Calculated properties

cubic Te (space group Pm-3m, #221) by r2SCAN+D4 → heat of formation 0.07 eV atom⁻¹ [expt.: Te (amorphous): formation enthalpy = 2.7 kcal/mol (298 K, relative to crystalline Te)]
triclinic Si5B24 (space group P1, #1) by r2SCAN+rVV10 → heat of formation 0.06 eV atom⁻¹